Computed values

r2SCAN run on amorphous multicomponent oxide with In, Ga and Zn cations in a mole ratio of 2:3:1, In atom (bonded to 5 O; to 6 O without the defect; 2.36 Å from the defect) at an O vacancy (charge +2; the missing O was bonded to 4 In; nearest metals In at 2.0 Å, In at 2.3 Å, In at 2.3 Å, In at 2.4 Å and Ga at 3.8 Å) (remark: such values missed their lab check, which had only other elements; a learned potential made the glass; includes a lasting rearrangement of the glass) finished: C_Q(¹¹⁵In) = -188 MHz, EFG asymmetry parameter η = 0.65
r2SCAN with semicore states run on amorphous In-Ga-Zn oxide (In:Ga:Zn = 4:1:1), In atom (bonded to 6 O at 2.11 to 2.63 Å), defect-free, quenched sample 5 (remark: such values missed their lab check, which had only other elements; a learned potential made the glass) finished: C_Q(¹¹⁵In) = 222 MHz
LAK on r2SCAN geometries run on amorphous In-Ga-Zn oxide (In:Ga:Zn = 10:1:1), In atom (bonded to 5 O at 2.06 to 2.25 Å), defect-free, quenched sample 6 (remark: such values missed their lab check, which had only other elements; a learned potential made the glass) finished: C_Q(¹¹⁵In) = -221 MHz
r2SCAN run on amorphous In2O3, In atom (with a share of the trapped electrons; neighbours O at 2.15, 2.24, 2.24 and 2.34 Å; nearest metal In at 3.10 Å; 3.28 Å from the defect) at interstitial H (charge -1; as a hydroxyl; nearest metals In at 2.5 Å, In at 2.6 Å, In at 2.6 Å, In at 2.7 Å and In at 3.0 Å) (remark: such values missed their lab check, which had only other elements; a learned potential made the glass; it may ionize in a larger cell; metals trap two of the electrons, and in HSE06 such forms are almost never as stable as charge +1; includes a lasting rearrangement of the glass) finished: C_Q(¹¹⁵In) = -211 MHz, EFG asymmetry parameter η = 0.38
r2SCAN run on amorphous InGaZnO4 (cooled at 270 K/ps), In atom (bonded to 5 O; to 6 O without the defect; 2.29 Å from the defect) at an O vacancy with one H 2.3 Å away (charge -1; as H on metal; the missing O was bonded to 2 In and 2 Zn; the metals nearest to the vacant site are Zn at 1.6 Å, In at 1.8 Å, Zn at 1.9 Å, In at 2.3 Å and Ga at 3.4 Å) (remark: such values missed their lab check, which had only other elements; a learned potential made the glass; it may ionize in a larger cell; metals trap two of the electrons, and in HSE06 such forms are almost never as stable as charge +1) finished: C_Q(¹¹⁵In) = 246 MHz, EFG asymmetry parameter η = 0.45
LAK on r2SCAN geometries run on amorphous In-Ga oxide (In:Ga = 3:1), In atom (bonded to 6 O; 3.30 Å from the defect) at an O vacancy (charge +2; the missing O was bonded to 3 In and 1 Ga; nearest metals In at 1.9 Å, In at 2.2 Å, Ga at 2.4 Å, In at 2.6 Å and In at 3.3 Å) (remark: such values missed their lab check, which had only other elements; a learned potential made the glass) finished: C_Q(¹¹⁵In) = 296 MHz
LAK on r2SCAN geometries run on amorphous ternary oxide containing indium and zinc in a mole ratio of 1 to 2, In atom (bonded to 5 O; 3.93 Å from the defect) at an O vacancy (charge 0; the missing O was bonded to 2 In and 2 Zn; nearest metals In at 1.5 Å, Zn at 1.9 Å, Zn at 2.4 Å, In at 2.5 Å and Zn at 2.9 Å) (remark: such values missed their lab check, which had only other elements; a learned potential made the glass; includes a lasting rearrangement of the glass) finished: C_Q(¹¹⁵In) = 102 MHz
LAK on r2SCAN geometries run on amorphous ternary oxide containing indium and gallium in a mole ratio of 2 to 1, In atom (bonded to 5 O; 3.98 Å from the defect) at an O vacancy (charge 0; the missing O was bonded to 2 In and 1 Ga; nearest metals Ga at 1.5 Å, In at 1.9 Å, In at 2.4 Å, In at 3.2 Å and Ga at 3.3 Å) (remark: such values missed their lab check, which had only other elements; a learned potential made the glass; the sign means little, as η is near 1) finished: C_Q(¹¹⁵In) = 300 MHz